Simulation summary

Q: What does PBEsol+D3 give for ordered In0.125Ga0.875As0.125P0.875 (space group Pm) (intermediate pair) (remark: doubtful: it includes the strain energy of another functional's geometry)?
A: The pair interaction energy (negative = attractive) is 0.082 eV.

Task: estimate the GAM result for the (11-20) surface plane of ordered ZnS0.2Se0.6Te0.2 (space group R3m) (8.0 Å slab).
Answer: conduction band minimum below the vacuum level 3.60 eV

Task: estimate the SevenNet-l3i5 (machine-learned potential) result for Cu4TlIn3Te8 (space group C2).
Answer: transverse elastic wave velocity in the polycrystal 1.621 km/s and Debye characteristic temperature from elastic data 171.4 K

Task: estimate the HSE12s result for the (1 0 0) surface plane of BaCaPb (space group Pnma) (8.8 Å slab) (remark: doubtful: the cells may differ in a second way, such as a distortion that only some of them made, so their differences needn't come from the stated change).
Answer: work function Φ 3.63 eV

Task: estimate the GGA-PBEsol result for TiPtAu (space group I4mm).
Answer: density of states within about 0.4 eV of the Fermi energy 0.469 states/eV per atom

Task: estimate the r²SCAN result for the (0 0 1) surface plane of Fe3Pt2Pd (space group P2/m) (19.6 Å slab).
Answer: magnetization M 1.75 Bohr magnetons per atom

Q: What does GGA-PBEsol give for the neutral V_W defect in WPd6In (space group P4/mmm) (relative to the pure elements, supercell of 32 atoms)?
A: The E_form is 0.11 eV.

Task: estimate the OFR2 result for HgAlSCl (space group P3m1).
Answer: hole effective mass mh* harmonically averaged over directions 0.726 m0